First-principles data

WIn₆O₁₂ (space group R-3), nitrogen substitutional on oxygen (NO) (4-fold site), doped with 8.33% nitrogen by PBE0@PBE → calculated max. energy gap near EF 2.831 eV, calculated gap between the highest occupied and lowest unoccupied levels 2.831 eV, total spin moment per cell 1 μ_B
BiFr₂F₆, (10-11) thin film, slab thickness of about 8 Å, indexed in the ordered cell, F atoms nearest the surface replaced with Br by DFT (PBEsol) (remark: doubtful) → work function Φ 6.37 eV
In₅AgCa₂ (space group I4/mmm), neutral antisite indium on the silver sublattice (InAg), 32-atom simulation cell, with respect to the elemental phases by DFT (PBEsol) → ΔEf -0.45 eV
1T-tantalum disulphide, hafnium substitutional on tantalum (HfTa), on 1 of 9 sublattice sites by HSE06+D3(BJ) → density of states within about 0.4 eV of the Fermi energy 0.334 states/eV per atom
2H-niobium(IV) selenide, tellurium substitutional on niobium (TeNb), on 1 of 8 sublattice sites by DFT (r2SCAN) (remark: doubtful: it includes the strain energy of another functional's geometry) → substitutional energy 4.15 eV
MgTi2C (space group P63/mmc), neutral Mg vacancy, 32-atom cell, from the pure elements by DFT (PBEsol) → ΔEf 1.73 eV
Ti3Se (space group Cmcm), (010) surface, 9.4 Å film by mBEEF → calculated bandgap 0.00 eV
(10-10)-oriented IrNaRb₂Br₆ surface (space group P-3m1), 19.1 Å thin film by hybrid DFT (HSE06) → average nearest-neighbor distance 2.744 Å, vertical distance between the film's topmost and bottommost nuclei 17.16 Å, separation of the closest pair of atoms 2.503 Å